Computed values

Compound & Symmetry & Theory & Formation energy [eV/atom] \\
\hline
Ir3Zn7 & C2/m & DFT-r2SCAN & -0.3 \\
Hg3ZrSe2F6 & P-3m1 & DFT-r2SCAN & -2.3 \\
Ba-Mg-Ga compound Ba3MgGa4 & Pmmn & DFT-r2SCAN & -0.4 \\
Zr4PTe4 & C2/m & r²SCAN+rVV10 & -1.2 \\
Sr-Ag-Au compound Sr2AgAu & P2_1/m & DFT-r2SCAN & -0.6 \\
C12H10CoN8 & P-1 & r²SCAN+rVV10 & 0.1 \\
scandium copper silicide (ScCu4Si2) & P4_2/mnm & DFT-r2SCAN & -0.4 \\
Fe9ZnGe2 & I4/mmm & DFT-r2SCAN & 0.0 \\
Mn-Pd-Sn compound MnPd8Sn2 & Immm & DFT-r2SCAN & -0.4 \\
Rb3NaAu2P2 & Pm & r²SCAN+rVV10 & -0.5 \\
TbZnB5O10 & P2_1/c & DFT-r2SCAN & -2.7 \\
Ag9Zn2Sn & P4/mmm & DFT-r2SCAN & 0.0 \\